Computed values

With transition-state theory on r2SCAN+rVV10, we obtain for a single Mn adatom on Cu(110) under 3% of biaxial compression (remark: not checked against measurements) a rate per path of hopping in the easiest direction (25 °C) of 7.5e+09 s⁻¹, a rate per path of hopping in the easiest direction (100 °C) of 2.3e+10 s⁻¹ and a rate per path of hopping in the easiest direction (250 °C) of 8.4e+10 s⁻¹.
Calculations on interstitial Mo in GaAlSb2 in P-4m2 (an ordered alloy) with r2SCAN+rVV10 with HSE06 band edges (remark: a lower state may be missing) yield a lowest stable charge of 0.00 e.
Calculations on near-interfacial V_O defect with one H atom added, a-SiO₂ on a-InGaZnO₄ (within non-crystalline SiO₂, 5.6 Å from interface no. 2) with r2SCAN (remark: one site in one model; not checked against measurements) yield a binding energy (positive if bound) relative to interstitial H 4.1 Å into the amorphous SiO2 (Fermi level at the CBM of amorphous InGaZnO4) of 0.08 eV.
Calculations on a Ge atom (bonded to 1 B at 2.08 Å, 2 Si at 2.38 to 2.40 Å and 1 Ge at 2.43 Å; bonded to the added B; 1.7 Å into the Si0.75Ge0.25 from the Si0.75Ge0.25/SiO2 interface at the channel's lower face) at a Si dangling bond (backed by two Ge and one O) with B in place of the Si (charge 0; 0.9 Å into the Si0.75Ge0.25 from the Si0.75Ge0.25/SiO2 interface at the channel's lower face) in a stack of HfO₂/SiO₂/Si₀.₇₅Ge₀.₂₅(001) (channel strained to Si) with PBEsol ΔSCF on HSE06 geometries (remark: atoms' shifts narrowly missed their lab check; one small model of the interface; the alloy is an ordered stand-in) yield a core-level Ge 2p binding-energy shift (relative to the same atom without the defect) of -0.04 eV, an initial-state part of the Ge 2p shift (relative to the same atom without the defect) of -0.05 eV and a final-state (screening) part of the Ge 2p shift (relative to the same atom without the defect) of 0.01 eV.